crystal & symmetry & case & theory & remark & result \\
\hline
reactant complex of the gas-phase reaction Ru(C2H5)Cp(CO)2 + Si(OH)3(Si(OH)3) → Ru(Si(OH)3)(C2H5)(CO)2 + Si(OH)3(cyclo[CHCHCHCHCH]) & - & singlet; second reactant: a molecular model of an oxygen vacancy, which is an Si-Si bond; surface modeled: silica & ωB97X-D3(BJ) & - & entropy at 298 K and 1 bar relative to the separated reactants -191.0 J/(mol K); total Hirshfeld charge on the first reactant's atoms 0.08 e \\
zirconium disilicide & Cmcm, no. 63 & Hf diffusion via vacancies, on Zr's site, paired with a Zr vacancy, axes c < a < b & PBEsol on r2SCAN geometries & not checked against measurements; activation energies built on it missed their lab check & migration barrier (within the (010) plane) 5.54 eV; upper bound on the migration barrier (in all three dimensions) 6.11 eV; top of the highest hop in which the guest moves (above the lowest guest-vacancy pair) 5.43 eV \\